Calculated properties

Crystal; Space group; Theory; Remark; Electron effective mass [electron masses]
At3 Cs1 K1 Rb1; C2/m; r2SCAN; -; 0.29
Br1 Cl5 Cs1 Sb1 Zn1; P1; PBEsol; -; 1.17
Ca2Ga2O5; Fmmm; PBEsol; -; 0.32
Hg1 Na2 S4 Si1; I-42m; MS1; -; 0.27
Na1 S2 Sb1; R3m; PBEsol; -; 0.22
Ag3 At1 Cl2; Imm2; HSE06; -; 0.24
Cd3 O2 S2 Zn1; C2; PBEsol; -; 0.07
H1 Li1 Lu2 O3; Immm; PBEsol; -; 0.40
Al3 As1 In1 Sb3; R3m; LDA; -; 0.06
Pb1 Se2 Te2 Zn3; R3m; r²SCAN+rVV10; -; 0.51
La2 O2 Pt1; I4/mmm; LDA (VWN); doubtful; 0.41
Ba2SrTl3S3Cl3; Cm; r²SCAN+rVV10; -; 0.37
Sc4GaAl3N8; R3m; HSE06; -; 0.42
KAcSnPbSe4; I-4m2; optB86b-vdW; -; 0.13
Hf2 S1 Se5 Zr1; Cm; r2SCAN; doubtful; 0.55
Ag2 Cs2 Mg1 Se4 Zn1; C222; vdW-DF-cx; -; 0.27
Be2 Cd1 Mg1 Se4; I-4; LDA; -; 0.20
Cd1 Mg1 Se5 Zn3; R3m; PBEsol; -; 0.10
MgZn2SeTeS; Cm; OFR2; -; 0.15
I2 In1 Rb1; C2/c; TASK; doubtful; 0.46
Be1 S1 Te3 Zn3; R3m; PBEsol; -; 0.16
Li2 P1 Rb1 S2 Se2; Fmm2; r²SCAN+D4; -; 0.61
SrAg2PbCl6; R-3; LDA; -; 0.70
cubic perovskite BaSiO3; -; PBEsol; -; 0.24
Cs1 Hg1 Li1 Te2; Cmme; r2SCAN; doubtful; 0.53
Br1 Cl1 H2 Li4 O2; Pm; r²SCAN+D3(BJ)-ATM; -; 0.50
Al2 C1 S1; P-4m2; LDA; -; 0.26
Cd2 In1 K1 S2 Se2; Fmm2; rMS-RPBEl; doubtful: it relaxed to a cell whose proportions differ from the given one's by over 8%; 0.17
Ba2 Ca1 Sn1 Te4; P2/m; AM05; doubtful; 0.40
In2 Mg2 O5; R3m; SCAN+rVV10; -; 0.27
Ag2CdGeCl6; R3; WC; -; 0.99
Mg2 Se1 Te1; P4/mmm; r2SCAN; -; 0.26